Hf3ZrN4 (space group Pmm2), on the lattice of Hf3TiN4 by OFR2 -> DOS within ~0.2 eV of EF 0.257 states/eV per atom
SnGe3Si6 (space group R3m, No. 160), (0001) plane strained biaxially by +2.4%, remaining dimensions unchanged by GFN1-xTB (tight binding) -> E_strain 12.98 meV atom⁻¹, ⟨σ∥⟩ (tension positive) 3.420 GPa
Al4Se3S3 (space group Cm, No. 8), -0.5% strain applied along the [001] axis by PET-OMAD-S+D3(BJ) (machine-learned potential) (remark: without LO-TO splitting) -> maximum zone-center phonon frequency (no LO-TO splitting) 502 1/cm
Hf4GeC3 (space group Pm-3m) by LDA -> mean atomic volume 13.7 Å^3/atom
Cu2ZnO4 (space group I41/amd) by HSE06 -> calculated Eg^dir 2.393 eV
Mg3Y2O6 (space group R3m, No. 160) by r2SCAN -> crystallographic density Dx 3.830 g/cm³, average nearest-neighbor distance 2.021 Å, length of lattice vector a 3.547 Å, length of lattice vector c 41.39 Å, first-shell ⟨d⟩ at the Y site 2.229 Å
Rb2HgGeSe4 (space group I-42m, No. 121), biaxially strained by -0.5% in the (100) plane by PBEsol+D3(BJ) -> E_strain 0.301 meV atom⁻¹, ⟨σ∥⟩ (tension positive) -0.335 GPa
TaVGe2Si2 (space group Amm2, No. 38) by r²SCAN+SOC -> DOS within ~0.2 eV of EF 0.338 states/eV per atom
Zr3N2 (space group R-3c) by PBEsol -> electrical resistivity at 300 K 35.0 μΩ·cm
Rh2Cu3 (space group R-3m, No. 166) by r2SCAN -> DOS within ~0.2 eV of EF 0.841 states/eV per atom
Rb2BiSbO4 (space group C2, No. 5), +1.5% strain applied along the [100] axis by optPBE-vdW -> mean atomic volume 21.7 Å^3/atom
SnSTe (space group C2/m), +0.8% biaxial strain in the (100) plane by LDA -> DOS within ~0.2 eV of EF 0.305 states/eV per atom, E_strain 0.776 meV atom⁻¹, ⟨σ∥⟩ (tension positive) 0.591 GPa
AgCuIn2S2Te2 (space group C2) by PBEsol -> ΔHf -0.31 eV per atom
TiAg3Se4 (space group P-43m, No. 215) by PBEsol -> Poisson's ratio (Voigt–Reuss–Hill average) 0.371, polycrystalline longitudinal sound velocity 2.590 km s⁻¹, transverse sound velocity vt of the polycrystalline aggregate 1.173 km s⁻¹, Debye temperature from elastic wave velocities 129.0 K
MgZnSc4O8 (space group R3m, No. 160) by HSE06+BSE -> binding energy Eb of the lowest-energy direct exciton 0.658 eV, energy of the first bright exciton 5.104 eV, n(589 nm) with excitonic effects 1.993
YHfPt4Si2 (space group P-6m2, No. 187), at the lattice parameters of YHfPt4Ga2 by r2SCAN -> electrical resistivity at 300 K 14.3 μΩ·cm
Au2AgSn (space group Pm, No. 6) by HSE06 -> DOS within ~0.2 eV of EF 0.278 states/eV per atom, mean Fermi speed 10.44 10⁵ m/s
ZnAlSbSe (space group R3m) by HSE06 -> mean atomic volume 26.4 Å^3/atom
strontium carbonate (SrCO3) (space group R3m, No. 160), uniaxial ε_[0001] = +1.5%, ε⊥ = 0 by LDA -> calculated Eg^dir 4.574 eV
MoRu3Si2 (space group P4/mmm, No. 123) by HSE12s -> calculated bandgap energy 0.00 eV
ZrSiC2 (space group P3m1, No. 156), pressurized to 10 GPa by DSH -> calculated Eg^dir 1.266 eV
D019 Ni3Sn, biaxially strained by +0.8% in the (0001) plane by PET-OMAD-S (machine-learned potential) -> E_strain 1.416 meV atom⁻¹, ⟨σ∥⟩ (tension positive) 2.255 GPa
Ga3BiSe4Te2 (space group Cm, No. 8), at the lattice parameters of BiSb3Se4Te2 by HSE06 -> calculated bandgap energy 0.54 eV
Sr2OS (space group R-3m, No. 166) by optB88-vdW -> mean atomic volume 22.0 Å^3/atom